Computed values

At the r²SCAN+rVV10 level, an inhibitor layer of hexanethiol (bound by HexSH → C6H13S* + ½ H2) on TiN(100) (clean surface) (slab cell with a surface area of 1.78 nm²) (remark: this method missed its lab check on layers' densities and losses; its electronic state is in doubt) shows a mean reaction energy of the molecules added between 5.6 and 6.2 per nm² of 0.47 eV.
According to LAK on r²SCAN geometries, an O atom (bonded to 2 In and 1 Zn; 3.60 Å from the defect) at interstitial H (charge +1; as a hydroxyl; nearest metals In at 2.8 Å, In at 2.8 Å, Ga at 2.8 Å, In at 2.9 Å and Ga at 2.9 Å) in amorphous InGaZnO<sub>4</sub> with a low mass density of 4.75 g cm⁻³ (remark: such values missed their lab check; a learned potential made the glass) has a ¹⁷O C_Q of 4.68 MHz.